Computed values

formula; case; method; remark; result
loss of one H atom from adsorbed CH₃NHCCH₂ to the Rh(111) surface, leaving CH₂CNHCH₂* and H*; -; r2SCAN+rVV10//rev-vdW-DF2; "not checked against measurements; the slab's lower magnetic state isn't used"; reaction energy with each species adsorbed separately -0.17 eV
tetragonal (P42/nmc) phase of Hf₀.₅Zr₀.₅O₂ doped with Al on 12.5% of cation sites, with 3.12% of the O sites vacant for charge compensation; lattice-matched to the polar phase's (001) plane under +2% biaxial strain, own minimum-energy orientation, cation disorder from a single Hf₁₄Zr₁₄Al₄O₆₂ SQS; r2SCAN+rVV10; the tetragonal cell is distorted, and is tetragonal only on average; "mean Z* of Al 3.15 e; mean Z* of Hf 5.11 e; mean Z* of Zr 5.21 e; mean Z* of O -2.53 e"
wurtzite CoO(0001) with 5.7 bridging OH per nm² (a model of native cobalt oxide); reaction O-H* + MoOF4 → O-MoF4(OH)*, 1.40 nm² surface unit cell; r2SCAN+rVV10; "not checked against measurements; its electronic state is in doubt; other bonds change too"; reaction energy to the adsorbed products relative to the separated reactants (annealed surface) -2.36 eV
NH₃ + Si(OH)₄ → Si(OH)₃(NH₂) + H₂O (in water); un-ionized molecules at 1 M in pure water, without explicit solvation; ωB97M-V/C-PCM//B3LYP-D4; checked against only a few measurements; G(products) − G(reactants) at 25 °C 50.0 kJ/mol
rs-AlN with 41.7 cation% Y; σ = 0, single SQS configuration, Al₂₈Y₂₀N₄₈; DFT-LDA; not checked against measurements; lattice parameter a 4.477 angstrom
interstitial H in amorphous In-Zn oxide (In:Zn = 1:5); 150-atom sample no. 2, Fermi level at the conduction band minimum, against ½H2; r2SCAN meta-GGA; "a learned potential made the glass; not checked against measurements"; "minimum formation energy among the sites for charge +1 -1.43 eV; formation energy at the most stable site in charge state -1 (hydride only at charge -1) 1.33 eV"
(011̄2) surface of InF₃; "ligand transfer F* + BCl3 → Cl* + BFCl2, which hands Cl to a top In atom (originally bonded to 6 F; already with 1 Cl in place of as many F), surface unit cell of 1.17 nm²"; ωB97M-V//r2SCAN+rVV10; r2SCAN+rVV10 missed its lab check on barriers; "barrier height measured from the adsorbed state 0.97 eV; saddle-point energy relative to the separated reactants -0.14 eV; E_a,rev (from the adsorbed products) 1.93 eV; overall activation energy with desorption included, taken as the largest climb from any state to a later one 1.45 eV"
reaction Co(PF3)* → Co* + PF3* on Co/Si-terminated CoSi(100) precovered with 15.4 Si per nm²; 1.17 nm² surface supercell; rev-vdW-DF2; "this method missed its lab check on clean surfaces' barriers; the barrier may be too high, as the path starts above the reactants' lowest state; the surface itself rearranges"; coverage-induced shift of the transition-state energy from its clean-surface value, both relative to the gas phase -0.78 eV
gas-phase dissociative electron attachment e⁻ + Co(CO)(NO)(CNMe) → Co(NO)(CNMe)⁻ + CO; CNMe: methyl isocyanide; r2SCAN-D4//ωB97X-D3(BJ); not checked against measurements; minimum energy thermochemically required for the reaction at 0 K 0.83 eV
reaction Ru(hfac)* + H* → Ru* + Hhfac* on Ru(0001); Hhfac: hexafluoroacetylacetone (enol), hfac: hexafluoroacetylacetonate; optB88-vdW//rev-vdW-DF2; this method puts whole depositions too far uphill; reaction energy with each species adsorbed separately 0.31 eV
m-HfO₂ (space group P21/c) with substitutional Nb at 6.25% of cation sites and N at 3.12% of anion sites; σ = 0, single SQS configuration, Hf₃₀Nb₂O₆₂N₂; DFT (PBEsol); not checked against measurements; direction-averaged optical permittivity 5.20
amorphous InGaZnO4 of low density (5.24 g/cm³); "O atom (bonded to 1 In, 1 Ga and 1 Zn; 2.89 Å from the defect) at interstitial H (charge -1; as H on metal; nearest metals Zn at 1.6 Å, Zn at 1.7 Å, Ga at 3.0 Å, In at 3.1 Å and Zn at 3.1 Å)"; r2SCAN meta-GGA; "such values missed their lab check; a learned potential made the glass; usually not the lowest form at this charge; includes a lasting rearrangement of the glass"; "nuclear quadrupole coupling constant C_Q of ¹⁷O 4.99 MHz; EFG tensor asymmetry 0.60"